Calculated properties

* OH-terminated α-cristobalite SiO2(101) bearing 4.9 single Si–OH groups per square nanometer, O atom (in C2H8AlHfO3; bonded to H and Hf; accepting an H bond from O) of the adsorbed product of the step Hf-O-H* + AlMe3 → Hf-O-AlMe2* + CH4 (earlier: HfCl4 binds at O-H and loses Cl as HCl, then H2O replaces the grafted group's Cl with OH, releasing HCl (three times)), at a coverage of 0.61/nm²: HSE06 ΔSCF on r2SCAN+rVV10 geometries (remark: not checked against measurements; the product may have lower forms) ΔBE(O 1s) vs. gas-phase H2O (reference O bonded to 2 H) -1.98 eV
* the gas-phase reaction GeCl3(acac) → GeCl3 + acac, acac: acetylacetonato: a collision-limit estimate on PBE0-D3(BJ) (remark: not checked against measurements) log₁₀ of the upper-bound high-pressure-limit rate coefficient in s⁻¹ at 200 °C -9.9, log₁₀ of the upper-bound high-pressure-limit rate coefficient in s⁻¹ at 300 °C -4.5, log₁₀ of the upper-bound high-pressure-limit rate coefficient in s⁻¹ at 400 °C -0.8